Crystal	Space group	Method	Result
In2Zn5S8	I-4m2, #119	LDA	incompressibility 64 GPa
Cs4SBr2	I4_1/amd, #141	r2SCAN+rVV10	theoretical energy band gap 2.03 eV